Calculated properties

DFT (r2SCAN) predicts that Ge$_2$Os$_5$Ti$_3$ (R$\bar{3}$m) has a calculated energy band gap of 0.20 eV.